{"formula": "Nowotny–Juza CdLiP", "xc": "DFT-PBE", "highest zone-centre vibration of the computed cell [cm⁻¹]": 316.9}
{"formula": "CV2", "sg": "Pbcn", "case": "(010) surface, 5.7 Å film", "xc": "DFT-PBEsol", "computed band gap [eV]": 0.00, "lab value": "bulk VC0.5 (alloy, orthorhombic, Pbcn): band gap 0 eV (a metal, no gap)"}
{"formula": "manganese rhodium phosphide MnRhP₄", "sg": "P2/m", "case": "(110) surface, 7.3 Å thick film", "xc": "DFT-r2SCAN", "remark": "doubtful", "surface energy [J/m2]": 1.46}
{"formula": "orthorhombic PtSi", "sg": "Pnma", "case": "(010) surface, 5.4 Å film", "xc": "PET-OMat-S (machine-learned potential)", "surface energy [J/m2]": 1.37}